DFT results

| crystal | symmetry | case | theory | result |
|---|---|---|---|---|
| K2AcLaS4 | P2/m | Zr substituting for La, 1 in 4 | MS-PBEl | M$_{tot}$ per cell 1.002 μ_B; maximum atom-resolved spin moment 0.534 μ_B |
| SrRuPF(100) surface | P4/nmm, #129 | film 6.0 angstroms in thickness | r2SCAN+SOC | calculated bandgap 0.00 eV |
| chalcopyrite CdSiAs$_{2}$ | - | point defect Mn$_{Si}$, x_Mn = 25% | PBEsol+DMFT | max. long-lived d moment (PM state) 3.932 μ_B; maximum instantaneous local moment of a d shell 4.097 μ_B |
| Ca$_{3}$N$_{2}$(10$\bar{1}$1) surface | P$\bar{3}$m1, #164 | film 17.8 angstroms in thickness | DFT-r2SCAN | surface energy 0.77 J m⁻² |